Computed values

formula	space group	case	functional	computed energy band gap [eV]
As1 B2 Sb1	R3m	-	sX-LDA	0.95
Al1 Au1 Mg2 Te4	I4̄2m	at 1.5 GPa	DD-RSH-CAM	2.52
CaPd3ZnAl	P2/m	on the lattice of CaNi3ZnAl	optB88-vdW	0.00
B4 Hf1 Lu1	Pmmm	-	DFT-LDA	0.00
Cu2 Ge1 Mg1 Se1 Te3	Cm	-	HSE06 hybrid DFT	1.00
Al1 Ti2	P6₃/mmc	fixed Ti₂Sn cell	HSE06 hybrid DFT	0.00
InAl3P2Sb2	R3m	+0.5% biaxial strain in the (0001) plane	HSE06 hybrid DFT	1.15
CaGeO₃ perovskite	Pnma	uniaxial strain ε = +1% along [001]	r2SCAN+D3(BJ)	2.94